We ran r²SCAN on RhRuNbGe (I-4m2) and found that its plasma frequency is 2.91 eV, its rms Fermi velocity is 4.11 ×10⁵ m/s, its resistivity times mean free path is 27.2 ×10⁻¹⁶ Ω m², its lowest plasma frequency is 2.29 eV, its highest plasma frequency is 3.86 eV and its resistivity times mean free path along best axis is 16.4 ×10⁻¹⁶ Ω m².
We ran r2SCAN+U on Pu₂KBr₈ (P-1) and found that its calculated whole band gap of the insulating spin is 3.08 eV.
When Pu₂CdCs₃S₆ (C2/m) is calculated with r2SCAN+rVV10, the sizes of spin moments (with spin-orbit coupling, Pu) is 4.20 μB and the net spin moment (with spin-orbit coupling) is 8.69 μB per formula unit.
When ZnRbP (P-6m2) is calculated with r2SCAN+rVV10 shifted to the HSE06 gap, the calculated onset above band gap is 0.13 eV, the onset of direct absorption at 10 per μm is 2.68 eV, the direct absorption at 589 nm is 2.5 per μm and the efficiency of an ideal solar cell 0.5 μm thick by direct absorption is 25.9 %.